Calculated properties

Formula & Space group & Case & Theory & Remark & Average volume per atom [Å³ per atom] \\
\hline
stannite Ag$_2$CdSnS$_4$ & - & - & LDA & - & 23 \\
BaAg$_2$Br$_8$ & I422, #97 & uniaxial strain ε = +1% along [110] & r2SCAN50+SOC & doubtful: it relaxed to a cell whose proportions differ from the given one's by over 8% & 34 \\